Relaxed structures from a DFT study of the aqueous cleavage of the Si-O bond of Si(OH)3-OSi(OH)3 (a cluster model of SiO2) by HF; 2 further explicit waters

They can include metastable forms and fragments. Learned potentials proposed many of the starting structures.

The reactants' complex (1 F, 11 H, 9 O and 2 Si atoms, singlet), relaxed in B3LYP-D4 in a continuum of water:
23
pbc="F F F"
O -3.345 -1.273 -0.132
Si -1.934 -0.513 0.174
O -1.643 -0.607 1.777
O -2.163 1.004 -0.374
O -0.697 -1.196 -0.644
Si 0.865 -1.522 -0.914
O 1.684 -1.724 0.477
O 1.402 -0.242 -1.801
O 1.069 -2.849 -1.838
F 0.892 0.055 2.276
O 0.256 2.127 -1.035
O 1.085 2.244 1.438
H -3.511 -2.135 0.278
H -0.733 -0.374 2.08
H -1.363 1.504 -0.662
H 1.484 -1.089 1.209
H 2.335 -0.209 -2.062
H 0.952 -3.726 -1.444
H 0.987 1.168 1.861
H 0.372 2.894 -1.618
H 0.741 1.374 -1.451
H 0.773 2.255 0.473
H 0.491 2.835 1.932

The products' complex (1 F, 11 H, 9 O and 2 Si atoms, singlet), relaxed in B3LYP-D4 in a continuum of water:
23
pbc="F F F"
O -1.691 -1.317 -1.462
Si -0.124 -1.588 -1.112
O 0.149 -1.95 0.469
O 0.372 -2.875 -1.985
O 0.715 -0.217 -1.398
Si -1.419 2.153 0.126
O -2.481 0.908 -0.014
O -0.52 2.164 -1.217
O -0.635 2.145 1.536
F -2.227 3.54 0.115
O 0.996 0.109 2.095
O 2.808 0.457 0.043
H -2.107 -0.545 -1.016
H -0.213 -2.766 0.847
H 0.175 -2.909 -2.933
H -2.991 0.626 0.762
H -0.024 1.328 -1.413
H -0.037 1.383 1.778
H 2.349 0.375 0.91
H 3.541 -0.177 0.079
H 0.651 -0.71 1.668
H 1.141 -0.108 3.029
H 1.572 -0.028 -0.908

An intermediate (1 F, 11 H, 9 O and 2 Si atoms, singlet), relaxed in B3LYP-D4 in a continuum of water:
23
pbc="F F F"
O -1.752 0.503 -2.596
Si -1.068 0.908 -1.159
O 0.113 2.056 -1.424
O -2.309 1.511 -0.297
O -0.28 -0.25 -0.423
Si 0.352 -1.628 0.341
O -0.153 -2.634 -0.897
O 1.916 -0.907 0.272
O -0.605 -1.379 1.705
F 1.119 -2.974 1.141
O 2.456 1.287 -0.614
O -2.084 0.812 2.28
H -1.167 0.226 -3.317
H -0.091 2.882 -1.887
H -2.272 1.338 0.684
H 0.094 -3.56 -0.764
H 2.652 -1.416 0.643
H -0.46 -2.022 2.414
H 2.785 1.857 0.103
H -1.536 1.421 2.798
H 1.587 1.69 -0.945
H 2.218 0.268 -0.188
H -1.516 0.011 2.132

An intermediate (1 F, 11 H, 9 O and 2 Si atoms, singlet), relaxed in B3LYP-D4 in a continuum of water:
23
pbc="F F F"
O -1.21 0.906 -1.937
Si -1.26 1.286 -0.366
O -0.941 2.879 -0.228
O -2.7 0.984 0.334
O -0.076 0.425 0.449
Si -0.019 -1.473 1.025
O -1.545 -1.539 0.376
O 1.287 -1.568 -0.008
O 0.208 -0.939 2.571
F 0.037 -3.084 1.481
O 0.884 -0.611 -2.569
O 2.235 1.513 0.629
H -0.452 0.333 -2.25
H -1.057 3.31 0.632
H -2.833 0.032 0.501
H -1.983 -2.401 0.439
H 1.731 -2.43 -0.007
H 0.173 0.019 2.705
H 1.092 -1.011 -1.691
H 2.177 2.477 0.732
H 0.845 0.874 0.512
H 0.665 -1.361 -3.144
H 2.743 1.378 -0.187

An intermediate (1 F, 11 H, 9 O and 2 Si atoms, singlet), relaxed in B3LYP-D4 in a continuum of water:
23
pbc="F F F"
O -1.31 -2.2 -0.026
Si -0.862 -1.271 1.24
O -1.922 -1.696 2.413
O 0.641 -1.606 1.794
O -0.979 0.297 0.863
Si -0.567 1.702 0.115
O 0.796 2.49 0.647
O -1.348 2.057 -1.308
O 0.677 0.786 -1.041
F -1.614 2.647 1.057
O -0.462 -1.192 -2.456
O 2.653 -0.364 0.363
H -1.047 -1.904 -0.927
H -1.758 -1.378 3.313
H 1.408 -1.194 1.335
H 3.22 0.259 0.848
H -2.156 2.577 -1.187
H 0.29 0.087 -1.635
H 0.619 3.142 1.34
H -1.151 -0.919 -3.084
H 0.141 -1.758 -2.964
H 1.469 0.389 -0.588
H 3.262 -0.953 -0.111
